An atomically thin sheet of PbSnS2 was studied in HSE06@PBE, where its calculated minimum direct band gap equals 1.981 eV.
VNbC2 in P-6m2 was studied in SCAN, where its net spin moment equals 0.29 Bohr magnetons per atom.
Cd2Zn2S3Se in P3m1 was studied in r2SCAN, where its harmonic mean of the directional hole effective masses equals 0.404 m_0, its G_VRH equals 22.50 GPa, its Hill Young's modulus EH equals 60.46 GPa, its elastic stiffness c11 equals 94.17 GPa and its elastic stiffness c12 equals 50.13 GPa.
ZrSiGe2 in P3m1 was studied in PBEsol, where its density of electronic states g(E) within roughly 0.2 eV on either side of the Fermi level equals 0.727 states/eV per atom.